sodium selenate (Fddd) by r2SCAN + SOC => valence spin splitting 0.00 meV, valence spin splitting coefficient α 0.00 eV Å, conduction spin splitting 0.00 meV, conduction spin splitting coefficient α 0.00 eV Å
Cu4 Mg1 Y5 (P4/mmm) by r2SCAN meta-GGA => absorption of a small sphere in water (400 to 700 nm) 30 μm²/μm³, absorption of a small sphere in water (700 to 1350 nm) 7.1 μm²/μm³